Simulation summary

Task: estimate the QSGW result for zinc-blende InP in F-43m, No. 216.
Answer: minimum direct band gap (QSGW) 1.81 eV
Experimentally, InP (F-43m) has a band gap of 1.35 eV (300 K).